DFT results

r²SCAN+rVV10 run on HgSrSiS4 (Ama2, no. 40) finished: shortest Si–S bond length = 2.11 Å, shortest Hg–S bond length = 2.43 Å, shortest Sr–S bond length = 3.03 Å